According to r2SCAN+rVV10, CsKIn2Cl4 in P2/m has a 5p-projected electron count per In site in the occupied bands of 0.7, a 3p-projected electron count per Cl site in the occupied bands of 5.6 and a chlorine 3p band centre (filled states only, valence band top at zero) of -2.66 eV.
According to r2SCAN, Sc6Ge2SbTe3 in C2/m has a 5p-projected electron count per Te site in the occupied bands of 4.7 and a Te 5p-band center vs. EF (occupied states) of -3.87 eV.
At the r2SCAN+U level, NaLaFeWO6 in P21 shows a 5d-projected electron count per La site in the occupied bands of 1.1, a lanthanum 5d band centre (filled states only, valence band top at zero) of -4.44 eV, a 4f-projected electron count per La site in the occupied bands of 0.2, a lanthanum 4f band centre (filled states only, valence band top at zero) of -3.37 eV, a 3d-projected electron count per Fe site in the occupied bands of 6.1 and an iron 3d band centre (filled states only, valence band top at zero) of -3.51 eV.
According to r2SCAN, Ca4Ga2Ge5 in P2/m has a 4p-projected electron count per Ge site in the occupied bands of 3.2 and a Ge 4p-band center vs. EF (occupied states) of -2.52 eV.
At the r2SCAN level, Ni7Zn2Ga3 in Fmmm shows a 4p-projected electron count per Ga site in the occupied bands of 2.8 and a Ga 4p-band center vs. EF (occupied states) of -4.37 eV.
According to r2SCAN, RbGaH3 in Imm2 has a 4p-projected electron count per Rb site in the occupied bands of 6.0, a rubidium 4p band centre (filled states only, valence band top at zero) of -10.64 eV, a 4s-projected electron count per Ga site in the occupied bands of 1.0, a gallium 4s band centre (filled states only, valence band top at zero) of -6.21 eV, a 4p-projected electron count per Ga site in the occupied bands of 2.2 and a gallium 4p band centre (filled states only, valence band top at zero) of -1.52 eV.
According to r2SCAN, Ba4Bi3MnO12 in Im-3m has a 3d-projected electron count per Mn site in the occupied bands of 4.9, a Mn 3d-band center vs. EF (occupied states) of -3.21 eV, a 2p-projected electron count per O site in the occupied bands of 5.1 and an O 2p-band center vs. EF (occupied states) of -2.96 eV.
According to r2SCAN+U, Ba3NiSb2O9 in P63mc has a 5p-projected electron count per Ba site in the occupied bands of 5.9, a barium 5p band centre (filled states only, valence band top at zero) of -10.69 eV, a 3d-projected electron count per Ni site in the occupied bands of 8.2, a nickel 3d band centre (filled states only, valence band top at zero) of -2.59 eV, a 5s-projected electron count per Sb site in the occupied bands of 0.7 and an antimony 5s band centre (filled states only, valence band top at zero) of -8.26 eV.
According to r2SCAN, BaAg2SnF8 in P2/m has a 5p-projected electron count per Sn site in the occupied bands of 0.7, a tin 5p band centre (filled states only, valence band top at zero) of -5.96 eV, a 2p-projected electron count per F site in the occupied bands of 5.7 and a fluorine 2p band centre (filled states only, valence band top at zero) of -4.14 eV.
At the r2SCAN level, KEu(SO4)F in P-1 shows a 3p-projected electron count per S site in the occupied bands of 1.2, a sulfur 3p band centre (filled states only, valence band top at zero) of -10.86 eV, a 2p-projected electron count per O site in the occupied bands of 4.7, an oxygen 2p band centre (filled states only, valence band top at zero) of -7.35 eV, a 2p-projected electron count per F site in the occupied bands of 5.6 and a fluorine 2p band centre (filled states only, valence band top at zero) of -6.76 eV.
According to r2SCAN, triclinic CaSi2O5 has a 3p-projected electron count per Si site in the occupied bands of 0.9, a silicon 3p band centre (filled states only, valence band top at zero) of -5.20 eV, a 2p-projected electron count per O site in the occupied bands of 5.2 and an oxygen 2p band centre (filled states only, valence band top at zero) of -2.96 eV.
According to r2SCAN+U, Cu3MgFe2O8 in R-3m has a 3d-projected electron count per Cu site in the occupied bands of 9.0, a Cu 3d-band center vs. EF (occupied states) of -4.91 eV, a 3d-projected electron count per Fe site in the occupied bands of 5.7, a Fe 3d-band center vs. EF (occupied states) of -6.30 eV, a 2p-projected electron count per O site in the occupied bands of 5.2 and an O 2p-band center vs. EF (occupied states) of -3.83 eV.
At the r2SCAN level, Co2S3 in Pbcn shows a 3d-projected electron count per Co site in the occupied bands of 7.7, a cobalt 3d band centre (filled states only, valence band top at zero) of -2.42 eV, a 3p-projected electron count per S site in the occupied bands of 4.5 and a sulfur 3p band centre (filled states only, valence band top at zero) of -4.64 eV.
At the r2SCAN+rVV10 level, Rb4ScPu3Se8 in R-3m shows a 4p-projected electron count per Se site in the occupied bands of 4.8 and a selenium 4p band centre (filled states only, valence band top at zero) of -2.55 eV.
According to r2SCAN, AgAu6Zn2 in C2/m has a 4d-projected electron count per Ag site in the occupied bands of 9.9, an Ag 4d-band center vs. EF (occupied states) of -4.87 eV, a 5d-projected electron count per Au site in the occupied bands of 9.8, an Au 5d-band center vs. EF (occupied states) of -4.60 eV, a 3d-projected electron count per Zn site in the occupied bands of 10 and a Zn 3d-band center vs. EF (occupied states) of -7.72 eV.
According to r2SCAN+rVV10, Cs3SbBr7 in P4/mbm has a 5p-projected electron count per Cs site in the occupied bands of 6.0, a cesium 5p band centre (filled states only, valence band top at zero) of -7.40 eV, a 5s-projected electron count per Sb site in the occupied bands of 1.7, an antimony 5s band centre (filled states only, valence band top at zero) of -8.95 eV, a 5p-projected electron count per Sb site in the occupied bands of 2.2 and a 4p-projected electron count per Br site in the occupied bands of 5.5.
According to r2SCAN, LaIr3B2 in P6/mmm has a 5d-projected electron count per La site in the occupied bands of 2.2, a La 5d-band center vs. EF (occupied states) of -3.61 eV, a 4f-projected electron count per La site in the occupied bands of 0.3, a La 4f-band center vs. EF (occupied states) of -2.44 eV, a 5d-projected electron count per Ir site in the occupied bands of 7.8 and an Ir 5d-band center vs. EF (occupied states) of -3.66 eV.
At the r2SCAN+rVV10 level, Y2MoTe3O12 in Pnma shows a 5p-projected electron count per Te site in the occupied bands of 1.9, a tellurium 5p band centre (filled states only, valence band top at zero) of -4.21 eV, a 2p-projected electron count per O site in the occupied bands of 4.9 and an oxygen 2p band centre (filled states only, valence band top at zero) of -2.65 eV.
At the r2SCAN level, Cs2CdSn in Cmcm shows a 5p-projected electron count per Cs site in the occupied bands of 6.0, a cesium 5p band centre (filled states only, valence band top at zero) of -10.24 eV, a 4d-projected electron count per Cd site in the occupied bands of 10, a cadmium 4d band centre (filled states only, valence band top at zero) of -8.86 eV, a 5s-projected electron count per Sn site in the occupied bands of 1.7 and a tin 5s band centre (filled states only, valence band top at zero) of -6.27 eV.
At the r2SCAN level, Nb2VAlB8 in P6/mmm shows a 2p-projected electron count per B site in the occupied bands of 2.6 and a B 2p-band center vs. EF (occupied states) of -6.02 eV.
According to r2SCAN, Y4AlSi3 in Pmm2 has a 4d-projected electron count per Y site in the occupied bands of 2.1, an Y 4d-band center vs. EF (occupied states) of -1.88 eV, a 3p-projected electron count per Al site in the occupied bands of 2.3, an Al 3p-band center vs. EF (occupied states) of -2.23 eV, a 3p-projected electron count per Si site in the occupied bands of 3.0 and a Si 3p-band center vs. EF (occupied states) of -2.84 eV.
According to r2SCAN, LaCu2Al4 in Pnma has a 5d-projected electron count per La site in the occupied bands of 2.4, a La 5d-band center vs. EF (occupied states) of -2.14 eV, a 4f-projected electron count per La site in the occupied bands of 0.1, a La 4f-band center vs. EF (occupied states) of -1.63 eV, a 3d-projected electron count per Cu site in the occupied bands of 9.7 and a Cu 3d-band center vs. EF (occupied states) of -3.95 eV.
At the r2SCAN+U level, NiThF6 in Fm-3m shows a 2p-projected electron count per F site in the occupied bands of 5.5 and a fluorine 2p band centre (filled states only, valence band top at zero) of -2.65 eV.
According to r2SCAN+rVV10, HfSe3 in P21/m has a 5d-projected electron count per Hf site in the occupied bands of 2.8, a 4p-projected electron count per Se site in the occupied bands of 4.3 and a selenium 4p band centre (filled states only, valence band top at zero) of -2.94 eV.
According to r2SCAN+rVV10, C22H10Cl6 in P-1 has a 2p-projected electron count per C site in the occupied bands of 3.0, a 1s-projected electron count per H site in the occupied bands of 0.7, a hydrogen 1s band centre (filled states only, valence band top at zero) of -6.15 eV, a 3p-projected electron count per Cl site in the occupied bands of 5.0 and a chlorine 3p band centre (filled states only, valence band top at zero) of -4.18 eV.
According to r2SCAN, NaAlGe in P4/nmm has a 3p-projected electron count per Al site in the occupied bands of 1.9, an Al 3p-band center vs. EF (occupied states) of -4.93 eV, a 4s-projected electron count per Ge site in the occupied bands of 1.4, a Ge 4s-band center vs. EF (occupied states) of -8.18 eV, a 4p-projected electron count per Ge site in the occupied bands of 3.4 and a Ge 4p-band center vs. EF (occupied states) of -2.65 eV.
At the r2SCAN+U+rVV10 level, RbLiCuBr4 in P-1 shows a 4p-projected electron count per Rb site in the occupied bands of 6.0, a rubidium 4p band centre (filled states only, valence band top at zero) of -9.37 eV, a 3d-projected electron count per Cu site in the occupied bands of 9.5, a copper 3d band centre (filled states only, valence band top at zero) of -3.22 eV, a 4p-projected electron count per Br site in the occupied bands of 5.6 and a bromine 4p band centre (filled states only, valence band top at zero) of -1.40 eV.
According to r2SCAN+rVV10, Al2TeSeCl2 in Cm has a 3p-projected electron count per Al site in the occupied bands of 1.6, a 5s-projected electron count per Te site in the occupied bands of 1.7, a tellurium 5s band centre (filled states only, valence band top at zero) of -9.93 eV, a 5p-projected electron count per Te site in the occupied bands of 4.3, a tellurium 5p band centre (filled states only, valence band top at zero) of -1.60 eV and a 4p-projected electron count per Se site in the occupied bands of 4.5.
According to r2SCAN, CaFe6Ga6 in Immm has a 3d-projected electron count per Fe site in the occupied bands of 6.8, a Fe 3d-band center vs. EF (occupied states) of -2.57 eV, a 4s-projected electron count per Ga site in the occupied bands of 1.3, a Ga 4s-band center vs. EF (occupied states) of -6.58 eV, a 4p-projected electron count per Ga site in the occupied bands of 2.4 and a Ga 4p-band center vs. EF (occupied states) of -3.41 eV.
According to r2SCAN, UTiNb2O10 in Fddd has a 6d-projected electron count per U site in the occupied bands of 1.6, a uranium 6d band centre (filled states only, valence band top at zero) of -3.07 eV, a 5f-projected electron count per U site in the occupied bands of 2.6, a uranium 5f band centre (filled states only, valence band top at zero) of -1.71 eV, a 3d-projected electron count per Ti site in the occupied bands of 1.9 and a titanium 3d band centre (filled states only, valence band top at zero) of -3.11 eV.
At the r2SCAN level, Bi3CuS5 in C2/m shows a 6s-projected electron count per Bi site in the occupied bands of 2.0, a bismuth 6s band centre (filled states only, valence band top at zero) of -10.93 eV, a 6p-projected electron count per Bi site in the occupied bands of 2.2, a 3d-projected electron count per Cu site in the occupied bands of 9.7, a copper 3d band centre (filled states only, valence band top at zero) of -1.61 eV and a 3p-projected electron count per S site in the occupied bands of 4.7.
At the r2SCAN+U level, Y2Cr2O7 in C2/m shows a 4d-projected electron count per Y site in the occupied bands of 1.1, an yttrium 4d band centre (filled states only, valence band top at zero) of -3.93 eV, a 3d-projected electron count per Cr site in the occupied bands of 3.9, a chromium 3d band centre (filled states only, valence band top at zero) of -3.50 eV, a 2p-projected electron count per O site in the occupied bands of 4.9 and an oxygen 2p band centre (filled states only, valence band top at zero) of -3.43 eV.